When intermetallic Cr₃Co₂₇Pt₁₀ (#187) is calculated with r2SCAN, the calculated band gap is 0.0 eV.
When KSbO₂ (#15) is calculated with r²SCAN+rVV10, the calculated band gap is 2.2 eV.
When Li4HfF8 (Pnma) is calculated with r2SCAN, the calculated band gap is 7.8 eV.
When YRuGaSb₃ (yttrium ruthenium gallium antimonide) (#99) is calculated with r²SCAN+rVV10, the calculated band gap is 0.0 eV.
We ran r²SCAN+U on Ba₂MnF₇ (barium manganese fluoride) (#12) and found that its calculated band gap is 2.3 eV.
When Cu2HgBe2O6 (P1) is calculated with r²SCAN+rVV10, the calculated band gap is 0.7 eV.
When Cu₂RuO₃ (copper ruthenium oxide) (#11) is calculated with r2SCAN, the calculated band gap is 0.0 eV.
When Cs₂RbNbSe₄ (cesium rubidium niobium selenide) (#19) is calculated with HSEsol, the calculated band gap is 2.9 eV.